Computed values

r2SCAN predicts that neutral interstitial hydrogen (H_{i}) in La8GeSe7 (I4/mmm, No. 139) (32-atom supercell) has a largest shift of a host atom of 0.183 Å.
r2SCAN gives a neutral H interstitial in ZrTa2 (Fd-3m) (24-atom cell) a largest shift of a host atom of 0.081 Å.
r2SCAN predicts that neutral interstitial germanium (Ge_{i}) in La2Al2Ge (Cmcm, No. 63) (30-atom supercell) has a largest shift of a host atom of 1.429 Å.
PBEsol gives a neutral O interstitial in Fe2Pd3Ni3 (Pmmm) (32-atom cell) a largest shift of a host atom of 0.255 Å.
r2SCAN predicts that a neutral iron vacancy (V_{Fe}) (site 2 of 4) in MgTa3Fe8 (P3m1, No. 156) (36-atom supercell) has a largest shift of a host atom of 0.106 Å.
r2SCAN predicts that a neutral N interstitial in Ba3ScTi2O9 (P-3m1) (30-atom cell) has a largest shift of a host atom of 0.393 Å.
HSE06 predicts that a neutral O interstitial in SrSnO3 (C2221) (40-atom cell) has a largest shift of a host atom of 0.755 Å.
r2SCAN predicts that neutral antisite niobium on the aluminum sublattice (Nb_{Al}) (site 3 of 6) in Ta2NbNi3Al6 (Cm, No. 8) (36-atom supercell) has a largest shift of a host atom of 0.172 Å.